r2SCAN meta-GGA predicts that Y₂Sc₃GaN₆ (space group No. 12) has a cell volume per atom of 12 Å^3/atom.
DFT (PBE) gives Mg6ZnS7 (space group R-3m) a directional harmonic mean hole mass ⟨1/mh*⟩⁻¹ of 0.861 m0.
MACE-MPA-0 (machine-learned potential) gives Ga₄Al₄N₅P₃ (space group No. 6) (under uniaxial strain of -0.75% in the [001] direction) a strain energy per atom of 0.388 meV atom⁻¹ and a σ_uniaxial (tensile > 0) of -1.171 GPa.
PET-OMat-S (machine-learned potential) gives Co₇GeSi (space group No. 156) a cell volume per atom of 11 Å^3/atom.